Simulation summary

compound	space group	system	functional	remark	result
amorphous InGaZnO4 (cooled at 270 K/ps)	-	O atom (bonded to 1 In, 1 Ga and 2 Zn; 2.36 Å from the defect) at interstitial H (charge +1; as a hydroxyl; nearest metals Ga at 2.4 Å, Zn at 2.5 Å, Zn at 2.6 Å, In at 2.9 Å and Zn at 2.9 Å)	HSE06 on r²SCAN geometries	such values missed their lab check; a learned potential made the glass; includes a lasting rearrangement of the glass	¹⁷O quadrupolar coupling constant C_Q 3.60 MHz
tetragonal (P42/nmc) ZrO2 with Ga on 6.25% of the cation sites and compensating vacancies on 1.56% of the O sites	-	clamped to the polar phase's (111) plane at -1% biaxial strain, in its own lowest orientation, one quasi-random Zr30Ga2O63 cell	r2SCAN meta-GGA	not checked against measurements	pseudocubic lattice parameter, shortest axis 5.075 Å; intermediate pseudocubic lattice constant 5.082 Å; longest pseudocubic axis 5.234 Å
reaction in water of the OH⁻ anion with the silicon nitride model compound Si(OH)3-NHSiF3 to break the Si–N bond	-	extra explicit waters: 3, etchant: 1 M, mechanism: associative	ωB97M-V/SMD//B3LYP-D4	this method missed its lab check	Gibbs free energy change from the separated reactants to the product complex at 25 °C -39.7 kJ/mol
hexagonal La2O3	P-3m1	vacancy of La, net spin 1 μB at charge -2 and 0 μB at charge -3	DD-r²SCAN	one charge is never the lowest (negative U); from an extrapolated curve; such barriers missed their lab check, and real ones can be far lower	Eb (Marcus), electron capture, q = -2 2.00 eV
gas-phase oxidative addition Rh(EtCp)(CO) + Si2H6 → Rh(EtCp)(SiH3)2(CO)	-	-	ωB97X-D3(BJ)	-	Rh Hirshfeld charge (first reactant) 0.21 e; bond length r(Si–Si) for the reacting bond of reactant 2 2.33 Å; Mayer bond order (MBO) of the second reactant's reacting Si–Si bond 0.95; partial atomic charge (Hirshfeld) on the reacting silicon of the second reactant 0.2 e
Hf_Mo point defect in suspended monolayer 2H-MoTe2	-	-	rev-vdW-DF2	a lower bound, as the guest's own compounds aren't counted; not checked against measurements	uncharged-defect formation energy (Mo-rich, μ_Hf from bulk hcp Hf) -0.52 eV; uncharged-defect formation energy (Te-rich, μ_Hf from bulk hcp Hf) -1.05 eV
TiO2 in the rutile structure with Al on 2 of the Ti sites and 1 O site left vacant in 8 formula units	-	(100) layer lattice-matched by strain to RuO2, lowest in energy of the arrangements tried, space group P1, parent rutile cell axes, single domain under constant strain at 0 K	DFT (PBEsol)	the same calculation in r2SCAN+rVV10 missed its lab check; functionals give different space groups; the cell is polar, so this may be a frozen ferroelectric's response; undoped rutile TiO2 comes out much too soft	mean static relative permittivity 41.8; static dielectric constant perpendicular to the film 32.4; zero-frequency relative permittivity along a 32.4; b-axis static dielectric constant 32.2; static dielectric tensor component εcc 60.9
gas-phase reaction BCl2(NHiPr) → BHCl2 + HN=CMe2	-	-	PBE0-D3(BJ)	not checked against measurements; the saddle lies below the separated products	enthalpy of activation, ΔH‡, at T = 298 K for one step 214.0 kJ/mol; single-step entropy of activation, ΔS‡, at 298 K and 1 bar -6 J/(mol K)